At the r2SCAN level, Zn4B6O12Te (I-43m) shows a nearest-neighbour bond length d(B–O) of 1.48 angstrom, a nearest-neighbour bond length d(Zn–O) of 1.96 angstrom and a nearest-neighbour bond length d(Zn–Te) of 2.51 angstrom.
According to r2SCAN+U, CrSnGeO6 (P42nm) has a nearest-neighbour bond length d(Ge–O) of 1.89 angstrom, a nearest-neighbour bond length d(Cr–O) of 1.91 angstrom and a nearest-neighbour bond length d(Sn–O) of 2.03 angstrom.
According to r2SCAN+rVV10, alpha-TiNBr has a nearest-neighbour bond length d(Ti–N) of 2.00 angstrom and a nearest-neighbour bond length d(Ti–Br) of 2.60 angstrom.
According to r2SCAN, EuB4O7 (Pmn21) has a nearest-neighbour bond length d(B–O) of 1.42 angstrom and a nearest-neighbour bond length d(Eu–O) of 2.54 angstrom.
According to r2SCAN, double perovskite Ba2GdNbO6 (I4/m) has a nearest-neighbour bond length d(Nb–O) of 2.00 angstrom, a nearest-neighbour bond length d(Gd–O) of 2.28 angstrom and a nearest-neighbour bond length d(Ba–O) of 2.81 angstrom.
According to r2SCAN, Cd4Al6O12S (I-43m) has a nearest-neighbour bond length d(Al–O) of 1.75 angstrom, a nearest-neighbour bond length d(Cd–O) of 2.20 angstrom and a nearest-neighbour bond length d(Cd–S) of 2.54 angstrom.
According to r2SCAN+rVV10, Sn2O3 (R-3) has a nearest-neighbour bond length d(Sn–O) of 2.06 angstrom.
At the r2SCAN+rVV10 level, CdAlAsSe (R3m) shows a nearest-neighbour bond length d(Al–Se) of 2.42 angstrom, a nearest-neighbour bond length d(Al–As) of 2.48 angstrom and a nearest-neighbour bond length d(Cd–As) of 2.59 angstrom.
According to r2SCAN, NbBO4 (I41/amd) has a nearest-neighbour bond length d(B–O) of 1.47 angstrom and a nearest-neighbour bond length d(Nb–O) of 2.05 angstrom.
At the r2SCAN level, SrNiC2 (Amm2) shows a shortest C–C distance of 1.33 angstrom, a nearest-neighbour bond length d(Ni–C) of 1.99 angstrom and a nearest-neighbour bond length d(Sr–C) of 2.82 angstrom.
According to r2SCAN+U, MgCoTeO6 (P-31c) has a nearest-neighbour bond length d(Co–O) of 1.87 angstrom, a nearest-neighbour bond length d(Te–O) of 1.92 angstrom and a nearest-neighbour bond length d(Mg–O) of 2.13 angstrom.
According to r2SCAN, PrPdP (P63/mmc) has a nearest-neighbour bond length d(Pd–P) of 2.44 angstrom and a nearest-neighbour bond length d(Pr–Pd) of 3.15 angstrom.
According to r2SCAN, NaOCN (R3m) has a nearest-neighbour bond length d(C–N) of 1.18 angstrom, a nearest-neighbour bond length d(C–O) of 1.22 angstrom and a nearest-neighbour bond length d(Na–N) of 2.43 angstrom.
According to r2SCAN, RbSc(SeO3)2 (P63mc) has a nearest-neighbour bond length d(Se–O) of 1.69 angstrom, a nearest-neighbour bond length d(Sc–O) of 2.09 angstrom and a nearest-neighbour bond length d(Rb–O) of 3.03 angstrom.
At the r2SCAN level, Ca6PdO8 (Fm-3m) shows a nearest-neighbour bond length d(Pd–O) of 2.07 angstrom and a nearest-neighbour bond length d(Ca–O) of 2.36 angstrom.
At the r2SCAN+U level, La5Mo4O16 (P1) shows a nearest-neighbour bond length d(Mo–O) of 1.87 angstrom and a nearest-neighbour bond length d(La–O) of 2.36 angstrom.